Calculated properties

Formula; Symmetry; Case; Method; Remark; Lattice strain Δd/d0 of the (112̄0) planes [%]
D019 trititanium aluminide; -; +0.5% biaxial strain in the (11-20) plane; r2SCAN; -; -0.398
Bi1 Pb1 Rb1; P6₃mc; +3% biaxial strain in the (11-20) plane; HSE06; -; -1.837
C4 Mo2 Si1 Zr1; P3m1; +1% biaxial strain in the (11-20) plane; r2SCAN; -; -0.935
Al1 Ba1 Co1 Zn1; R3m; +1.5% biaxial strain in the (11-20) plane; r2SCAN; -; -0.793
Cu3 Sn1; P6₃/mmc; -1.2% biaxial strain in the (11-20) plane; r2SCAN; -; 1.518
Al3 Ga3 N2 P4; P3m1; -2.4% biaxial strain in the (11-20) plane; HSE06; -; 1.729
Ca1 O6 Se1 Zr1; P312; -1.6% biaxial strain in the (11-20) plane; HSE06; -; 1.156
Co8NiAg; P3m1; +1% biaxial strain in the (11-20) plane; PBEsol; -; -0.741
indium gallium zinc oxide; R3m; -1.5% biaxial strain in the (11-20) plane; r2SCAN; -; 1.655
S8 Sn3 Ti1; R3̄m; +1% biaxial strain in the (11-20) plane; r2SCAN; -; -0.534
N3 Ti1 V1 Zr1; P3m1; -4.5% biaxial strain in the (11-20) plane; r2SCAN; -; 4.348
copper cyanide; P6mm; +2.4% biaxial strain in the (11-20) plane; r2SCAN; -; -0.995
Al3 Cu1 Ni1 Pd1 Zr3; P6̄; +0.75% biaxial strain in the (11-20) plane; r2SCAN; -; -0.713
SrHOCl; P63mc; +2.25% biaxial strain in the (11-20) plane; HSE06; -; -1.542
Be1 Cd7 S6 Se2; P3m1; -2% biaxial strain in the (11-20) plane; HSE06; -; 2.408
C5 Si2 Ti2 V1; P3m1; +3% biaxial strain in the (11-20) plane; PBEsol; -; -1.984
trigonal barium silicide; P3̄m1; +0.75% biaxial strain in the (11-20) plane; r2SCAN; -; -0.362
F6 Ge1 Li1 Rb1; P312; +2% biaxial strain in the (11-20) plane; HSE06; -; -1.462
Au1 Bi3 Co1 Cu1; P3̄m1; -2.4% biaxial strain in the (11-20) plane; r2SCAN; -; 2.820
Y2NiGe3; P6/mmm; -3% biaxial strain in the (11-20) plane; r2SCAN; -; 1.685
A-dicerium trioxide; -; -4.5% biaxial strain in the (11-20) plane; PBEsol; -; 4.687
MoN; P63/mmc; -0.5% biaxial strain in the (11-20) plane; r2SCAN; -; 0.349
Mo1 Ta2 W9; P3̄m1; +0.8% biaxial strain in the (11-20) plane; r2SCAN; -; -0.689
Er1 O8 Rb3 V2; P3̄m1; +2.4% biaxial strain in the (11-20) plane; PBEsol; not the ground state; -0.965
Al3 Ni2 Ru1; P3̄m1; +1.5% biaxial strain in the (11-20) plane; r2SCAN; -; -1.150
O1 Zr3; R3̄c; +1% biaxial strain in the (11-20) plane; r2SCAN; -; -0.955
Au1 C1 Nb2; P6₃/mmc; +1% biaxial strain in the (11-20) plane; r2SCAN; -; -0.885
hexagonal gadolinium oxysulphide; -; +2.25% biaxial strain in the (11-20) plane; PBEsol; -; -1.790
La3TiAl2O9; P-3m1; +1.5% biaxial strain in the (11-20) plane; r2SCAN; -; -1.571
AlSiSb; P3m1; -1.5% biaxial strain in the (11-20) plane; r2SCAN; -; 0.935
Cd3 Hg1 S2 Se2; R3m; +1.6% biaxial strain in the (11-20) plane; HSE06; -; -1.471
strontium monoxide; P6₃/mmc; -2% biaxial strain in the (11-20) plane; HSE06; -; 1.355